formula & system & method & remark & result \\
\hline
HCOOH* → HCO* + OH* on ruthenium(0001) with a preadsorbed cymene layer of 0.6 molecules per nm² & 1.59 nm² cell, cymene: p-cymene & r²SCAN+rVV10//rev-vdW-DF2 & the same calculation in rev-vdW-DF2 missed its lab check on clean surfaces' barriers; an adsorbed state may be short-lived & reverse activation energy relative to the separately adsorbed products 0.80 eV \\
transfer of one chlorine atom from SiH$_{3}$Cl* to the surface, leaving SiH$_{3}$*, on CoSi(100) (Co/Si-terminated, 4.3 preadsorbed PF$_{3}$/nm²) & 1.17 nm² of surface per periodic cell & optB88-vdW//rev-vdW-DF2 & the same calculation in rev-vdW-DF2 missed its lab check on clean surfaces' barriers & reverse activation energy relative to the separately adsorbed products 0.87 eV; TS energy vs. gas-phase reactant -0.31 eV; ΔΔE_TS (covered − clean, each vs. gas phase) 0.80 eV \\